According to r²SCAN+rVV10, CuInSiS<sub>4</sub> (space group No. 82) has a theoretical density of 3.72 g cm⁻³, an E<sub>compound</sub> − E<sub>competing</sub> phases of -11 meV per atom and an energy of cohesion of 4.11 eV per atom.

At the DFT (r2SCAN) level, Na<sub>2</sub>Si<sub>2</sub>H (space group No. 15) shows a theoretical density of 1.80 g cm⁻³ and an energy of cohesion of 2.84 eV per atom.

According to r²SCAN+rVV10, Cs<sub>6</sub>MgO<sub>4</sub> (space group No. 186) has a theoretical density of 5.36 g cm⁻³, an E<sub>compound</sub> − E<sub>competing</sub> phases of 48 meV per atom and an energy of cohesion of 3.11 eV per atom.

According to DFT (r2SCAN), Ce<sub>3</sub>Ta<sub>2</sub>N<sub>6</sub> (space group No. 139) has a theoretical density of 8.93 g cm⁻³, an E<sub>compound</sub> − E<sub>competing</sub> phases of -36 meV per atom, an energy of cohesion of 6.77 eV per atom and a density of states at the Fermi level of 0.49 per eV per atom.

According to r²SCAN+rVV10, CuIn<sub>2</sub>PS<sub>2</sub> (space group No. 119) has a theoretical density of 4.79 g cm⁻³, an E<sub>compound</sub> − E<sub>competing</sub> phases of 16 meV per atom and an energy of cohesion of 3.71 eV per atom.

When InSe (rhombohedral, R3m) is measured, the density is 5.53 g/cm³. According to r²SCAN+rVV10, indium(II) selenide (space group No. 58) has a theoretical density of 6.12 g cm⁻³, an E<sub>compound</sub> − E<sub>competing</sub> phases of 16 meV per atom and an energy of cohesion of 3.31 eV per atom.

According to DFT (r2SCAN), Sc<sub>4</sub>ZrN<sub>5</sub> (space group No. 87) has a theoretical density of 4.93 g cm⁻³, an energy of cohesion of 6.75 eV per atom and a density of states at the Fermi level of 0.146 per eV per atom.

According to DFT (r2SCAN), NaLuCl<sub>4</sub> (space group No. 60) has a theoretical density of 3.49 g cm⁻³, an E<sub>compound</sub> − E<sub>competing</sub> phases of 1 meV per atom and an energy of cohesion of 4.18 eV per atom.

At the r²SCAN+D4 level, HgZn<sub>7</sub>P<sub>8</sub>Se<sub>8</sub>S<sub>16</sub> (space group No. 5) shows a theoretical density of 3.96 g cm⁻³ and an E<sub>compound</sub> − E<sub>competing</sub> phases of 17 meV per atom.

At the r²SCAN+rVV10 level, Sr<sub>2</sub>Cu<sub>2</sub>In (space group No. 71) shows a theoretical density of 5.53 g cm⁻³, an E<sub>compound</sub> − E<sub>competing</sub> phases of 54 meV per atom, an energy of cohesion of 3.17 eV per atom and a density of states at the Fermi level of 0.51 per eV per atom.

According to DFT (r2SCAN), Ca<sub>5</sub>Ni<sub>17</sub>Ge<sub>8</sub> (space group No. 38) has a theoretical density of 6.64 g cm⁻³, an E<sub>compound</sub> − E<sub>competing</sub> phases of -12 meV per atom, an energy of cohesion of 4.44 eV per atom and a density of states at the Fermi level of 0.54 per eV per atom.

According to r²SCAN+rVV10, BiSbTe<sub>3</sub> (space group No. 160) has a theoretical density of 6.95 g cm⁻³, an E<sub>compound</sub> − E<sub>competing</sub> phases of 2 meV per atom and an energy of cohesion of 2.74 eV per atom.